Computed values

Within DFT (r2SCAN), a neutral Zn-on-P antisite defect in chalcopyrite ZnSiP2 (supercell size: 32 atoms) is found to have a calculated HOMO-LUMO gap of 0.000 eV.

Nb2AlC MAX phase (10-10) (thickness t = 5.4 Å) was studied in DFT (r2SCAN) (remark: doubtful: it includes the strain energy of another functional's geometry), where its surface formation energy equals 2.72 J/m^2.

1T-PtSe2 was studied in vdW-DF-cx (remark: doubtful: the average over energy may be far from the value at the Fermi level itself, and can even change the other way), where its average DOS within approximately ±0.4 eV of the Fermi level equals 0.253 states/eV per atom.

In3Sb3SeS8 (#8) was studied in MS2, where its calculated energy band gap equals 0.65 eV.

Within DFT (r2SCAN), a nanosheet of Sc2Ge2S5 (#164) (2 ML) is found to have an E_vac − E_CBM of 4.97 eV.

Y2AlGaO6 (#146) was studied in MACE-MPA-0 (machine-learned potential), where its atomic volume equals 11.0 Å3/atom.

Within DFT (PBE), the (11-20) surface of Ga2AlAs3 (P3m1) (4.1 Å film) is found to have a surface formation energy of 0.48 J/m^2.

Y2TeO6 (10-11) (#148) (thickness t = 4.9 Å) was studied in DFT (PBEsol), where its E_vac − E_CBM equals 2.93 eV.

HfMoN2 (11-20) (#187) (thickness t = 5.9 Å) was studied in vdW-DF-C09, where its electron work function equals 3.75 eV.

Within vdW-DF-cx, HfTiO4 (100) (#31) (thickness t = 3.9 Å) is found to have an E_vac − E_CBM of 3.38 eV.

The (110) surface of Fe3Al (Fm-3m) (4.1 Å film) was studied in DFT (PBE), where its electron work function equals 4.66 eV.

Within WC, boron subarsenide (B6As) is found to have a calculated max. energy gap near E_F of 2.598 eV and a calculated HOMO-LUMO gap of 2.598 eV. In experiments on it, the band gap is 3.47 eV.

Zn2CdS3 (#36) was studied in DFT (PBEsol), where its calculated energy band gap equals 1.51 eV.

Within DFT (PBE), the (110) surface of stishovite (SiO2) (#136) (thickness t = 9.0 Å) is found to have an IP of 7.73 eV. Experimentally, SiO2 (amorphous) has an ionisation energy of 9.4 eV.

Within DFT (PBEsol), a neutral B-on-N antisite defect in BN (#36) (32-atom supercell at -3% (10-10) epitaxial strain) is found to have a calculated max. energy gap near E_F of 2.761 eV and a calculated HOMO-LUMO gap of 0.581 eV. When undoped BN (hexagonal, P63/mmc) is measured, the band gap is 5.97 eV (single crystal).

Mn3MgC (#221) was studied in PET-OMat-S (machine-learned potential), where its Hill shear modulus equals 67.88 GPa, its polycrystalline Young's modulus (Hill) equals 171.5 GPa, its elastic stiffness c11 equals 231.0 GPa, its elastic stiffness c12 equals 65.40 GPa, its elastic stiffness c44 equals 59.42 GPa and its Poisson's ratio ν_H in the Hill approximation equals 0.263.

Within DFT (PBEsol), the (010) surface of Ge2Sb2Te5 (Cm) (6.0 Å film) is found to have an IP of 4.37 eV.

HfZr2S6 (11-20) (#164) (thickness t = 7.0 Å) was studied in DFT (PBE), where its IP equals 5.82 eV.

Within DFT (PBE), SnGe (Fmmm) is found to have an atomic volume of 24.0 Å3/atom.

face-centered cubic Cd (111) (thickness t = 7.6 Å) was studied in DFT (PBEsol), where its electron work function equals 4.17 eV. When Cd (P63/mmc) is measured, the work function is 4.1 eV (value at 0 K).

AlN (#225) was studied in PET-OMAD-S+D3(BJ) (machine-learned potential), where its Hill shear modulus equals 236.6 GPa, its polycrystalline Young's modulus (Hill) equals 547.4 GPa, its elastic stiffness c11 equals 480.1 GPa, its elastic stiffness c12 equals 158.8 GPa, its elastic stiffness c44 equals 306.7 GPa and its Poisson's ratio ν_H in the Hill approximation equals 0.157. As measured, AlN (P63mc) has a shear modulus of 130 GPa, a Young's modulus of 310 GPa (ceramic, 99.8% pure) and a Poisson's ratio of 0.25 (ceramic, hot-pressed).

Within DFT (PBEsol), Nb on the Ti site in TiSi (#65) ((100)-oriented, in-plane biaxial strain of +1.2%, 1 of 16 sites doped) is found to have an energy of substitution of 0.40 eV.

Within DFT (PBE), InN (110) (#216) (thickness t = 5.4 Å) is found to have an IP of 5.15 eV.

The (010) surface of WMo2 (Cmmm) (19.8 Å film) was studied in DFT (PBEsol) (remark: doubtful: it includes the strain energy of another functional's geometry), where its surface formation energy equals 3.43 J/m^2.

Within DFT (PBEsol), the (0001) surface of trigonal Te (P3121) (6.0 Å film) is found to have a surface formation energy of 0.22 J/m^2.

Within revPBE+D3(BJ), Mg3Au (#194) is found to have a calculated energy band gap of 0.00 eV.

PtNiGe (#59) was studied in DFT (PBEsol), where its atomic volume equals 13.7 Å3/atom.

A neutral O interstitial in Nb3W2C2N3 (P3m1) (40-atom cell, from the pure elements) was studied in vdW-DF (remark: doubtful: it includes the strain energy of another functional's geometry), where its ΔE_f equals 4.03 eV.

Within SevenNet-l3i5 (machine-learned potential), Mg2TiGeO6 (#146) is found to have an incompressibility of 165 GPa.

Within SevenNet-0 (machine-learned potential), a neutral Zr vacancy (site 1 of 2) in HfZr3O8 (Pmm2) (24-atom cell, from the pure elements) is found to have a ΔE_f of 15.21 eV.

S substituting for N (site 2 of 4) in Si2GeN4 (P21/m) (6.25% S) was studied in DFT (PBE), where its calculated max. energy gap near E_F equals 2.677 eV and its calculated HOMO-LUMO gap equals 0.000 eV.

Within DFT (PBE), Co2NiSi6 (100) (#139) (thickness t = 7.6 Å) is found to have an electron work function of 4.98 eV.